formula & symmetry & system & theory & result \\
\hline
Ag2MnMgCs2S4 & C222 & - & SevenNet-0+D3(BJ) (machine-learned potential) & polycrystalline shear modulus in the Voigt-Reuss-Hill approximation 10.18 GPa; E_VRH 26.49 GPa; Poisson's ratio (Voigt–Reuss–Hill average) 0.302; vL (polycrystal) 2.848 km s⁻¹; transverse wave speed cT in a polycrystalline solid 1.518 km s⁻¹; θD^el 170.6 K \\
AlFeKH6 & P312 & - & MS2 & electron effective mass 1.55 m₀ \\
AgPt7 & R-3m & at 2.5 GPa & MACE-MPA-0 (machine-learned potential) & volume per atom 15.7 Å^3/atom \\
Ce3Te4 & I-43d & - & hybrid DFT (HSE06) & magnetic moment 0.57 μ_B/atom \\